Calculated properties

SrTi2Nb2O6 (P4/mmm)
functional: DFT-HSE06
atomic volume: 12.1 A^3/atom

MgGeTeO6 (P42nm)
functional: DFT-r2SCAN
shear modulus G: 118 GPa
Young's modulus: 296 GPa